Computed values

SrFeC (space group P4/nmm) | r2SCAN+rVV10 | E_form: 0.1 eV/atom
Ra₃RuO₆ (space group C2/m), (001) face | r²SCAN | E_surf: 0.6 J m-2
Sc₂Cr₂O₇ (space group C2/m) | r2SCAN+U | shear modulus G: 56 GPa | Young's modulus: 150 GPa
scandium dioxide (space group C2/m) | r2SCAN+rVV10 | volume: 10 Å³ per atom
Ca₂ZnSi (space group P2₁/m), (20-1) face | r²SCAN | E_surf: 0.8 J m-2
Li₅Fe₇O₁₂ (space group C2), u: 2.5 | the RPA on the spins' coupling (on r2SCAN+U's orbitals) | E_AFM − E_FM (RPA): -22 meV per magnetic atom
cadmium chromate (space group Cmcm) | HSE06 | calculated minimum direct band gap: 3.54 eV
BiCrTeO₆ (space group P-31c) | r²SCAN | calculated minimum direct band gap: 2.24 eV | calculated fundamental gap including spin–orbit effects: 1.95 eV
Ta2V3Si (space group P63/mmc) | r²SCAN | compression modulus: 206 GPa
Zr₄AlC₃ (space group P6₃/mmc) | r²SCAN | net spin moment: 0.0 μB/atom
NiSn₄ (space group Ccce), non-spin-polarized | r2SCAN+rVV10 | volume: 22 Å³ per atom
Ag2SiS3 (space group P21/c) | r²SCAN | ε_∞: 5.81 | lowest Γ-point optical vibrational wavenumber: 27 cm^-1 | highest zone-centre phonon wavenumber with the longitudinal-optical (LO) correction: 592 cm^-1
Al11O15N (space group P1) | r²SCAN | volume: 9 Å³ per atom
trigonal selenium (space group P3₁21) | r2SCAN+rVV10 | E_form: 0.0 eV/atom [experiment: Se (amorphous): formation enthalpy = 5 kJ/mol (relative to trigonal Se)]
stannite copper magnesium tin sulfide | HSEsol | net spin moment: 0.0 μB/atom
D024 DyAl₃ | r²SCAN | shear modulus G: 67.3 GPa | Young's modulus: 158 GPa
cubic cadmium sulphide (space group F-43m) | G₀W₀@r2SCAN | lowest direct r2SCAN+G0W0 bandgap: 2.31 eV | difference between the direct and fundamental band gaps (G0W0 from r2SCAN): 0.00 eV [experiment: band gap = 2.5 eV (cubic, 298 K)]
Ca₇Ge₃N₂ (space group I4/mmm) | r²SCAN | ρ_calc: 3.11 g cm⁻³ | formation energy with respect to competing phases: 110 meV atom⁻¹ | cohesive energy per atom: 3.73 eV/atom | electronic density of states at the Fermi level N(E_F): 0.40 per eV per atom
ThHg₂Sn (space group Fm-3m) | r²SCAN | E_form: -0.2 eV/atom
Y₄NiGe₈ (space group Pmm2) | r²SCAN | E_form: -0.7 eV/atom
strontium yttrium niobate (space group P2₁/c) | r²SCAN | ρ_calc: 5.34 g cm⁻³ | formation energy with respect to competing phases: -34 meV atom⁻¹ | cohesive energy per atom: 6.51 eV/atom
Ir₉In₅B₄ (space group P-62m) | r²SCAN | net spin moment: 0.0 μB/atom
La4IrO7 (space group C2/m), (100) surface | r²SCAN | electron work function: 1.4 eV
ZrNbCu (space group P4/nmm), (102) face | r²SCAN | electron work function: 3.6 eV
V2OF5 (space group P1) | HSE06 | maximum local moment m_max: 1.51 μ_B | saturation magnetic polarisation J_s: 0.00 T | energetic preference for ferromagnetism over the lowest-lying alternative ordering: -2 meV per magnetic atom
BaHf(BO3)2 (space group R-3c), (01-18) surface | r²SCAN | E_surf: 0.8 J m-2
LiNiPO4 (space group Pnma), (010) surface | r2SCAN+U (remark: may be polar) | E_surf: 1.3 J m-2
SrCo₄As₁₂ (space group Im-3) | revTPSS | E_form: -0.4 eV/atom
MgAl₂SiN₄ (space group Pmn2₁) | HSE06 | calculated minimum direct band gap: 5.82 eV
Ni5SiO4(BO3)2 (space group Pnma), double counting: following, bands: r2scan, kelvin: 600 | r2SCAN+DMFT at 600 K, paramagnetic | calculated energy gap of the paramagnetic state from dynamical mean-field theory: 5.6 eV | largest persistent on-site moment along one axis in the paramagnetic DMFT solution: 1.89 μ_B | largest equal-time local moment along one axis in DMFT: 1.92 μ_B
Zn₃Al₂Te₆ (space group R3) | G₀W₀@r2SCAN | calculated smallest vertical QP gap minus fundamental QP gap (G₀W₀ without e–h interaction): 0.00 eV
LiBSe₂ (space group I-42d) | diffusion Monte Carlo on cohesion (with LDA's fixed nodes, against r2SCAN) | change in cohesive energy on going from DFT to diffusion QMC: 0.02 eV/atom